First-principles data

crystal	case	method	remark	result
Si(111) capped by a monolayer of H, one on each topmost Si	etch step OH(g) → OH (on its neighbour Si and a further Si), with the surface's Si-Si parted (the first reaction of OH• near the Si-Si back bond of (*Si)2Si(OH)2; once the site has reacted with 1 H2O), surface unit cell of 1.15 nm²	rev-vdW-DF2//r2SCAN+rVV10	r2SCAN+rVV10 missed its lab check on barriers; a barrierless path may exist; a lower path may exist; another bond may react more easily; its electronic state is in doubt; semilocal DFT tends to lower or remove radicals' barriers	forward activation energy, relative to the initial state (IS) 0.33 eV; transition state energy with respect to the separated reactants -1.99 eV; activation barrier in the reverse direction 0.01 eV; overall activation energy, taken as the largest climb from any state to a later one 0.33 eV
amorphous TiSi2O6	reaction Si-O + NH3 → Si-NH2 + H-O of one molecule with one Si-O bond, at one 1.61 Å bond picked as typical, with the attacked Si bonded to 4 O, and the leaving O to 2 Si at an angle of 134° to the bond	r2SCAN on r2SCAN+rVV10 geometries	barely checked against measurements; a learned potential made the glass; other bonds change too; probably about 0.2 eV too low, to judge by coupled cluster on molecules; the search is unsure in glasses with a metal; includes the molecule's move from another atom, where it may react more easily; the attacked bond doesn't fully break	barrier to reaction from the molecule's energetically most favourable state beside the bond 2.79 eV
Co(0001) clean surface	reaction OH* → O* + H* (ligand's decomposition on a metal; following H2O → OH* + H), surface cell area 0.84 nm²	RPBE//r2SCAN+rVV10	not checked against measurements	activation barrier 1.02 eV; ΔE‡_rev 1.08 eV
hydroxylated α-cristobalite SiO$_{2}$(101) with 4.9 single silanols per nm²	reaction O-H* + SbI3 → O-SbI2* + HI (first ligand exchange), surface cell area 1.63 nm²	rev-vdW-DF2//r2SCAN+rVV10	r2SCAN+rVV10 missed its lab check on barriers; a higher saddle may lie on the way	surface reaction barrier from the adsorbed reactant, E$_{act}$ 0.89 eV; E$_{TS}$ relative to separated reactants 0.21 eV; reverse activation barrier measured from the adsorbed final state 0.09 eV; energetic span δE, max(E$_{j}$ − E$_{i}$) with state j after state i, desorption included 1.19 eV
hydroxylated hexagonal La2O3(0001), with 10.0 OH per nm²	reaction O-Ta(NtBu)(NEt2)2* + H2O → O-Ta(NtBu)(NEt2)(OH)* + HNEt2 (co-reactant's ligand exchange; following O-H* + Ta(NtBu)(NEt2)3 → O-Ta(NtBu)(NEt2)2* + HNEt2; the grafted Ta is bonded to one O and one OH of the surface), 1.20 nm² cell	ωB97M-V//r2SCAN+rVV10	r2SCAN+rVV10 missed its lab check on barriers; the barrier may be largely the molecule's release from another site	surface reaction barrier from the adsorbed reactant, E$_{act}$ 0.29 eV; E$_{TS}$ relative to separated reactants -0.46 eV; reverse activation barrier measured from the adsorbed final state 0.47 eV; energetic span δE, max(E$_{j}$ − E$_{i}$) with state j after state i, desorption included 0.57 eV
hydroxylated HfO$_{2}$ (monoclinic) (-111), 2.3 terminal + 2.3 bridging OH/nm^2	reaction O-H* + O-Ga(OH)2* → (O)2Ga(OH)* + H2O (condensation; following O-H* + GaMe3 → O-GaMe2* + CH4 and then O-GaMe2* + H2O → O-GaMe(OH)* + CH4 and then O-GaMe(OH)* + H2O → O-Ga(OH)2* + CH4; the grafted Ga is bonded to one O and one OH of the surface), surface cell area 1.31 nm²	ωB97M-V//r2SCAN+rVV10	not checked against measurements	activation barrier 1.45 eV; reverse activation barrier measured from the adsorbed final state 0.35 eV; energetic span δE, max(E$_{j}$ − E$_{i}$) with state j after state i, desorption included 2.22 eV
(100) LiF surface	ligand transfer F* + BF2Cl → Cl* + BF3, which hands Cl to a top Li atom (originally bonded to 5 F), surface unit cell of 1.18 nm²	HSE06-D3(BJ)//r2SCAN+rVV10	r2SCAN+rVV10 missed its lab check on barriers; a lower path may exist; the saddle may be that of another motion	forward activation barrier starting from the adsorbed reactant 1.80 eV; transition state energy with respect to the separated reactants 0.77 eV; reverse reaction barrier with the products still adsorbed 0.59 eV
amorphous Si$_{2}$N$_{2}$O terminated with 1.7 NH$_{2}$, 3.4 OH and 3.4 NH groups per nm²	etch step (*O)Si(OH)3 + H2O(g) → *OH + Si(OH)4(g) (H2O breaking the last Si-O back bond; once the site has reacted with 2 H2O), Si site, reactant r(Si-O) = 1.62, 1.63, 1.63, 1.68 Å, rupture of the 1.68 Å bond, A$_{cell}$ = 1.18 nm²	rev-vdW-DF2//r2SCAN+rVV10	r2SCAN+rVV10 missed its lab check on barriers; a higher saddle may lie on the way; its edge-sharing tetrahedra may be unusually reactive; one patch of a glass that a learned potential made; one site of one small amorphous model; the surface is metastable, as it has a lower form	E(TS) − E(adsorbed reactants) 1.20 eV; TS energy relative to isolated reactants 0.59 eV
otherwise clean InN(11-20) surface	reaction NH3(g) + H* → NH2* + H2(g) (exchange with a surface group; the molecule's H atom bonds to the surface group's H atom, and the rest of the molecule stays on the surface) at a surface In atom, surface cell area 1.40 nm²	RPBE//r2SCAN+rVV10	not checked against measurements; a higher saddle may lie on the way; a lower path may exist; the barrier may be largely the molecule's release from another site; the saddle covers only a later part of the step	surface reaction barrier from the adsorbed reactant, E$_{act}$ 1.47 eV; E$_{TS}$ relative to separated reactants 0.46 eV; energetic span δE, max(E$_{j}$ − E$_{i}$) with state j after state i, desorption included 1.47 eV
β-ZrF$_{4}$(100) surface	ligand transfer F* + Al(CH3)2(OCH3) → OCH3* + AlF(CH3)2, which hands OCH3 to a top Zr atom (originally bonded to 6 F), surface unit cell of 1.54 nm²	ωB97M-V//r2SCAN+rVV10	r2SCAN+rVV10 missed its lab check on barriers; a higher saddle may lie on the way; a lower path may exist	forward activation barrier starting from the adsorbed reactant 0.38 eV; transition state energy with respect to the separated reactants -2.05 eV; reverse reaction barrier with the products still adsorbed 0.44 eV
amorphous Ta2O5	reaction Ta-O + H2S → Ta-SH + H-O of one molecule with one Ta-O bond, at one 1.84 Å bond picked for a low transition state, with the attacked Ta bonded to 6 O, and the leaving O to 2 Ta at an angle of 141° to the bond	r2SCAN+rVV10	barely checked against measurements; a learned potential made the glass; other bonds change too; probably about 0.2 eV too low, to judge by coupled cluster on molecules; the search is unsure in glasses with a metal; includes the molecule's move from another atom, where it may react more easily; the attacked bond doesn't fully break; a higher saddle may lie on the way	barrier to reaction from the molecule's energetically most favourable state beside the bond 0.75 eV
β-phase Ga$_{2}$O$_{3}$(010) surface after hydroxylation, with areal densities of 5.8 nm⁻² for terminal OH and 5.8 nm⁻² for bridging OH	reaction OH* + AcOH → OAc* + H2O (surface group's replacement), surface cell area 1.37 nm²	r2SCAN+rVV10	not checked against measurements	surface reaction barrier from the adsorbed reactant, E$_{act}$ 0.00 eV; E$_{TS}$ relative to separated reactants -1.37 eV; reverse activation barrier measured from the adsorbed final state 0.00 eV; energetic span δE, max(E$_{j}$ − E$_{i}$) with state j after state i, desorption included 0.73 eV
SH,H-co-terminated Ge(100)-(2×1), one SH and one H per dimer, with same-side placement of every SH in the row	etch step (*Ge)2(*GeH)Ge(SH) + HF(g) + HF(g) → (*Ge)2(*GeH)GeF + HF(g) + H2S(g) (HF replacing SH, with a second HF as the proton's relay), site Ge, bonds at the start: S 2.26 Å, Ge 2.45 Å, Ge 2.46 Å, Ge 2.50 Å, 1.28 nm² cell	ωB97M-V//r2SCAN+rVV10	r2SCAN+rVV10 missed its lab check on barriers	forward activation barrier starting from the adsorbed reactant 1.12 eV; highest overall barrier between any state and a later state, with the desorption step counted 1.12 eV
bare wurtzite ZnO(10-10)	reaction SiH2(NEt2)2 → SiH2(NEt2)* + NEt2* (dissociative adsorption), 1.34 nm² cell	rev-vdW-DF2//r2SCAN+rVV10	r2SCAN+rVV10 missed its lab check on barriers; a higher saddle may lie on the way; crowded by its periodic images; the saddle may be that of another motion	surface reaction barrier from the adsorbed reactant, E$_{act}$ 0.90 eV; E$_{TS}$ relative to separated reactants -1.71 eV; ΔE‡_rev 0.01 eV
(100) surface of Si$_{0.5}$Ge$_{0.5}$ in the 2×1 reconstruction with one H at each end of every dimer	etch step (*Si)SiH3 → *SiH + SiH2(g) (SiH2 leaving; once the site has reacted with 2 H2), the Si atom with initial neighbours H 1.48 Å, H 1.48 Å, H 1.49 Å, Si 2.35 Å, cleaving both its 1.48 Å and its 2.35 Å bond, 1.22 nm² slab cell	r2SCAN+rVV10	this method missed its lab check on barriers; one random arrangement of the alloy; the products lie above the transition state; the saddle covers only part of the step	energy barrier 1.70 eV; maximum energy increase from any state to any later state along the reaction path, counting desorption 2.77 eV
fluorinated m-ZrO$_{2}$(-111), F areal density 18.0 × 10¹⁴ cm⁻²	ligand transfer F* + SnCl4 → Cl* + SnFCl3, which hands Cl to a top Zr atom (originally bonded to 5 F and 3 O), surface unit cell of 1.33 nm²	rev-vdW-DF2//r2SCAN+rVV10	r2SCAN+rVV10 missed its lab check on barriers; a higher saddle may lie on the way; the saddle may be that of another motion; the starting site has a lower form; the surface is metastable, as it has a lower form	forward activation barrier starting from the adsorbed reactant 0.79 eV; transition state energy with respect to the separated reactants 0.39 eV; reverse reaction barrier with the products still adsorbed 0.05 eV